Calculated properties

DFT-r2SCAN predicts that YRh4In3 in P4/mmm (remark: metallic, and in good metals electrons carry most of the heat) has a B/G of 2.57, a speed of sound (longitudinal) of 4.79 km/s, a speed of sound (transverse waves) of 2.42 km/s, an average elastic wave velocity vm of 2.72 km/s, a ΘD of 314 K and a κph,min of 0.81 W/m·K.
DFT-r2SCAN gives orthorhombic SrNa4Cl6 in Cmcm, #63 an energy separation between the two highest valence bands of 0.00 eV.